Computed values

- bare α-quartz SiO2(0001), closed by siloxane bridges, band of the Si-O stretch of O bonded to Hf and Si (one mode per cell) at the reacting site after the step HfCl4 → HfCl3* + Cl*, slab model with a cell area of 1.4 nm²: DFT (PBEsol) (remark: such values missed their lab check in r2SCAN+rVV10; the product may have lower forms) ω_harm 990 cm^-1